| Compound | Symmetry | Method | Formation energy [eV per atom] |
|---|---|---|---|
| ZnFeCaP | P4/nmm | r²SCAN | -0.54 |